First-principles data

Within r²SCAN, the point defect Mo_i in 4H-CSi (spin magnetic moments of 1 and 0 μB in charge states +1 and 0, respectively) (remark: such energies were too low in their lab check) is found to have a vertical transition energy for radiative electron capture, initial charge state +1 of 0.74 eV, a vertical photoionisation energy for electron release from charge state 0 of 1.48 eV, a vertical emission energy for radiative hole capture at charge state 0 of 1.12 eV and a vertical photoionization energy for hole emission from charge state +1 of 1.87 eV. Hf0.5Zr0.5O2:Y,F (P21/c monoclinic) with 6.25% cation-site Y and 3.12% anion-site F (stress-free, Hf15Zr15Y2O62F2 SQS supercell, one configuration) was studied in r²SCAN (remark: not checked against measurements), where its average high-frequency dielectric constant ε∞ equals 4.58. Within GGA-PBEsol, 2-atom Mn cluster on the clean buckled-dimer Ge(100)-p(2×2) surface (lowest-energy configuration found, surface reaction allowed) (remark: the same calculation in r2SCAN+rVV10 missed its lab check; it reacts with the surface, and a lower structure may well be missing; its magnetic state differs between methods) is found to have an E_bind per atom, free-atom reference (positive = stable) of 3.27 eV. Within HSE, hydrogen interstitial near the heterointerface of an amorphous SiO2 film on amorphous InGaZnO4 (4.1 Å from interface 2 in a-SiO2, bonded to 1 O for q = +1 and to 1 Si for q = -1) (remark: one site in one model; shallow levels aren't counted) is found to have a stable charge state across the a-InGaZnO4 band gap of 1 e. Within ωB97M-V//r²SCAN+rVV10, NH3 adsorbed on a full inhibitor layer of (dimethylamino)trimethylsilane (bound by SiMe3(NMe2) + H* → SiC3H9* + C2H7N; 2.8 per nm²) on a-SiO2 (4.1 OH/nm²) (lateral cell area: 1.45 nm²) (remark: r2SCAN+rVV10 missed its lab check on layers' densities and losses; one patch of a glass that a learned potential made; the slab has a lower form) is found to have an adsorption energy of the intact molecule, negative when bound of -0.37 eV. Within LDA, Zn and Zr co-doped wurtzite AlN (16.7% and 16.7% of cation sites, respectively) (cell and ions relaxed to zero stress, one Al32Zn8Zr8N48 SQS cell, single ferroelectric domain) (remark: the same calculation in r2SCAN+rVV10 missed its lab check) is found to have a d33 of 15.4 pm/V, a d31 of -6.0 pm/V, a d15 of -4.1 pm/V and a clamped-film piezoelectric coefficient d33,f along c of 9.16 pm/V. Within optB88-vdW//rev-vdW-DF2, the SiHCH2CHCH2* → SiCH2CHCH2* + H* step on the Ni-terminated δ-Ni2Si(100) slab (axes b < a < c) (remark: the same calculation in rev-vdW-DF2 missed its lab check) is found to have a transition-state energy relative to the adsorbed reactant of 0.32 eV. Within PBE0-D3(BJ)//ωB97X-D3(BJ), the gas-phase oxidative addition WCp2 + HCl → WHCp2Cl (remark: the same calculation in ωB97M-V missed its lab check on activation energies; strong spin-orbit coupling is left out) is found to have an activation enthalpy ΔH‡ at 298 K for the triplet pathway from isolated reactants of -27.4 kJ/mol. Within RPBE//rev-vdW-DF2, the reaction CH2CHCCH2O* → CHCHCCH2O* + H* on Ru(10-11) is found to have a transition-state energy relative to the adsorbed reactant of 0.31 eV. Within LAK on r²SCAN geometries, a Ga atom (bonded to 4 O; 2.29 Å from the defect) at an O vacancy (charge +2; the missing O was bonded to 2 In and 1 Ga; nearest metals In at 2.2 Å, Ga at 2.3 Å, Zn at 2.8 Å and In at 3.3 Å) in amorphous InGaZnO4 with a low mass density of 4.75 g cm⁻³ (remark: such values missed their lab check; a learned potential made the glass; includes a lasting rearrangement of the glass) is found to have a ⁷¹Ga quadrupolar coupling constant C_Q of 25.5 MHz. the reaction SiI3CH3* → SiI2CH3* + I* on Si-terminated TaSi2(10-12) was studied in rev-vdW-DF2 (remark: this method missed its lab check), where its transition-state energy relative to the adsorbed reactant equals 0.29 eV and its transition-state level on the energy profile, with the gas-phase reactant as zero equals -0.38 eV. the reaction RuCl(CO)3* → Ru(CO)3* + Cl* on Al-terminated RuAl(100) was studied in harmonic transition-state theory on r²SCAN+rVV10//rev-vdW-DF2 (remark: the same calculation in rev-vdW-DF2 missed its lab check on barriers), where its 200 °C forward rate constant, log10(k/s⁻¹) equals 12.2, its 300 °C forward rate constant, log10(k/s⁻¹) equals 12.5, its 400 °C forward rate constant, log10(k/s⁻¹) equals 12.8 and its common logarithm of the rate constant of the back reaction in s⁻¹ per site, at 300 °C and unit coverages equals 0.4.